{"compound": "gas-phase reaction GaMe2F → GaMe2 + F", "method": "a collision-limit estimate on CCSD(T)//PBE0-D3(BJ)", "remark": "not checked against measurements", "common logarithm of an upper bound on the high-pressure-limit rate constant in s⁻¹ at 200 °C": -45.8, "common logarithm of an upper bound on the high-pressure-limit rate constant in s⁻¹ at 300 °C": -34.8, "common logarithm of an upper bound on the high-pressure-limit rate constant in s⁻¹ at 400 °C": -27.1}
{"compound": "gas-phase reaction SiF3Cl → SiF2Cl + F", "method": "a collision-limit estimate on CCSD(T)//PBE0-D3(BJ)", "remark": "not checked against measurements", "common logarithm of an upper bound on the high-pressure-limit rate constant in s⁻¹ at 200 °C": -56.4, "common logarithm of an upper bound on the high-pressure-limit rate constant in s⁻¹ at 300 °C": -43.4, "common logarithm of an upper bound on the high-pressure-limit rate constant in s⁻¹ at 400 °C": -34.3}